## PbFI, two-dimensional crystal, +1% in-plane uniaxial strain perpendicular to the shortest lattice vector
LDA results
lowest zone-centre optic mode frequency (negative when imaginary): 42.65 cm^-1